DFT results

compound & system & method & remark & result \\
\hline
aminated m-HfO2(001) with 3.8 bridging NH2/nm² and 3.8 bridging OH/nm² & O atom (bonded to H and O; accepting an H bond from N, donating an H bond to O) of intact adsorbed H2O2, 0.95 nm⁻² coverage & HSE06 ΔSCF on r2SCAN+rVV10 geometries & its lab check passed, but had no case like this; the surface is metastable, as it has a lower form; less sure, as electrons probably drifted into a level that the hole pulls down & O 1s core-level binding energy (CLBE, from the surface's pre-adsorption vacuum level, aligned to one measured peak) 537.96 eV; O 1s core-level shift with respect to the substrate line 3.26 eV \\
fluorinated wurtzite-phase ZnO(10-10) carrying 11.9 F/nm² & surface O atom (bonded to 4 Zn; 1.7 Å below the adsorbate-free surface's top heavy atom) beside reacted B2H6 (rearranged), 0.75 nm⁻² coverage & HSE06 ΔSCF on r2SCAN+rVV10 geometries & its lab check passed, but had no case like this; the surface is metastable, as it has a lower form; other products may be lower & O 1s core-level binding energy (CLBE, from the surface's pre-adsorption vacuum level, aligned to one measured peak) 537.13 eV; O 1s core-level shift with respect to the substrate line -0.12 eV \\
ZrO2(001) (monoclinic, hydroxylated, bridging OH at 7.5 nm⁻²) & surface O atom (bonded to H and 2 Zr, and to Zr of the adsorbate; level with the adsorbate-free surface's top heavy atom) beside the adsorbed product of the step O-H* + Zr(NEtMe)4 → O-Zr(NEtMe)3* + HNEtMe, 0.93 nm⁻² coverage & PBEsol ΔSCF on r2SCAN+rVV10 geometries & its lab check passed, but had no case like this; the product may have lower forms & O 1s core-level binding energy (CLBE, from the surface's pre-adsorption vacuum level, aligned to one measured peak) 536.84 eV; O 1s core-level shift with respect to the substrate line 1.70 eV \\
amorphous InGaZnO4 surface with OH at an areal density of 6.9 nm⁻² & surface O atom (bonded to Ga, and to Ta of the adsorbate; 0.6 Å above the adsorbate-free surface's top heavy atom) beside the adsorbed product of the step O-H* + O-Ta(NtBu)(NEt2)2* → (O)2Ta(NtBu)(NEt2)* + HNEt2 (earlier: Ta(NtBu)(NEt2)3 binds at O-H and loses NEt2 as HNEt2), 0.86 nm⁻² coverage & HSE06 ΔSCF on r2SCAN+rVV10 geometries & its lab check passed, but had no case like this; one small patch, and a learned potential made the glass; the surface is metastable, as it has a lower form; the product may have lower forms & O 1s core-level binding energy (CLBE, from the surface's pre-adsorption vacuum level, aligned to one measured peak) 534.68 eV; O 1s core-level shift with respect to the substrate line 0.14 eV \\
bare h-La2O3(0001) & surface O atom (bonded to 4 La; 0.6 Å below the adsorbate-free surface's top heavy atom) beside intact adsorbed pyridine, 0.83 nm⁻² coverage & HSE06 ΔSCF on r2SCAN+rVV10 geometries & its lab check passed, but had no case like this; a little less sure, as it converged slowly & O 1s core-level binding energy (CLBE, from the surface's pre-adsorption vacuum level, aligned to one measured peak) 532.94 eV \\
amorphous Al2O3 surface with OH at an areal density of 7.2 nm⁻² & O atom (bonded to C, and to Al of the surface; accepting an H bond from O) of intact adsorbed 2,2,6,6-tetramethyl-3,5-heptanedione (enol), 0.45 nm⁻² coverage & HSE06 ΔSCF on r2SCAN+rVV10 geometries & its lab check passed, but had no case like this; one small patch, and a learned potential made the glass; the surface is metastable, as it has a lower form & O 1s core-level binding energy (CLBE, from the surface's pre-adsorption vacuum level, aligned to one measured peak) 537.53 eV; O 1s core-level shift with respect to the substrate line 1.54 eV \\
α-quartz SiO2(0001) with a geminal silanol density of 9.7 nm⁻² & surface O atom (bonded to Si, and to Si of the adsorbate; accepting an H bond from O; 0.2 Å above the adsorbate-free surface's top heavy atom) beside the adsorbed product of the step O-H* + Si2Cl6 → O-Si(SiCl3)Cl2* + HCl (SiCl3 = trichlorosilyl), 0.70 nm⁻² coverage & PBEsol ΔSCF on r2SCAN+rVV10 geometries & its lab check passed, but had no case like this; the product may have lower forms & O 1s core-level binding energy (CLBE, from the surface's pre-adsorption vacuum level, aligned to one measured peak) 538.25 eV; O 1s core-level shift with respect to the substrate line 0.27 eV \\
hydroxylated β-Ga2O3(010), with 5.8 terminal OH and 5.8 bridging OH per nm² & surface O atom (bonded to 2 H and Ga; donating an H bond to Cl; 0.2 Å below the adsorbate-free surface's top heavy atom) beside reacted HCl (split into Cl (on Ga) and H (on O)), coverage 0.73 per nm² & HSE06 ΔSCF on r2SCAN+rVV10 geometries & its lab check passed, but had no case like this; other products may be lower & O 1s core-level binding energy (CLBE, from the surface's pre-adsorption vacuum level, aligned to one measured peak) 539.49 eV; O 1s core-level shift with respect to the substrate line 3.73 eV \\
clean AlN(10-10) slab & O atom (bonded to C; one of 2 alike) of intact adsorbed Mo(CO)6, 1.08 nm⁻² coverage & r2SCAN ΔSCF on r2SCAN+rVV10 geometries & its lab check passed, but had no case like this; a bond of the surface opens & O 1s core-level binding energy (CLBE, from the surface's pre-adsorption vacuum level, aligned to one measured peak) 537.16 eV \\
(OH + H)/Si0.5Ge0.5(100) (Si–OH and Ge–H on each dimer, alternate sides of the row) & surface O atom (bonded to Si, and to Ti of the adsorbate; level with the adsorbate-free surface's top heavy atom) beside the adsorbed product of the step O-H* + TiCl4 → O-TiCl3* + HCl, 0.82 nm⁻² coverage & r2SCAN ΔSCF on r2SCAN+rVV10 geometries & its lab check passed, but had no case like this; one random arrangement of the alloy; the product may have lower forms; less sure, as electrons probably drifted into a level that the hole pulls down & O 1s core-level binding energy (CLBE, from the surface's pre-adsorption vacuum level, aligned to one measured peak) 536.04 eV \\
Si(100)-(2×1) with every dimer capped by one OH and one H, the OH groups aligned on one side of the row & surface O atom (bonded to H and Si, and to Hf of the adsorbate; donating an H bond to N; 0.1 Å above the adsorbate-free surface's top heavy atom) beside intact adsorbed Hf(NEtMe)4, 0.42 nm⁻² coverage & HSE06 ΔSCF on r2SCAN+rVV10 geometries & its lab check passed, but had no case like this; the surface is metastable, as it has a lower form; at best metastable, as a reacted form is lower & O 1s core-level binding energy (CLBE, from the surface's pre-adsorption vacuum level, aligned to one measured peak) 535.95 eV \\